{"compound": "YZr2Pt2Rh", "space_group": "I4mm, #107", "method": "LDA", "remark": "doubtful: it includes the strain energy of another functional's geometry", "energy of mixing ΔE_mix (reference states: YZr2Rh3 and YZr2Pt3, both in space group P4/mmm) [meV per atom]": 0.823}